formula & system & theory & remark & defect level (+2/0) above E$_{V}$ of 4H-SiC [eV] \\
\hline
near-interface O vacancy in polar-face SiO$_{2}$/4H-SiC interface model 3 & 2.7 Å from interface 1 on the amorphous SiO$_{2}$ side, Si-face (0001) 4H-SiC/SiO$_{2}$ interface, bonded to 2 Si atoms & HISS & one site in one model; the same calculation in HSE06 missed its lab check & 0.97 \\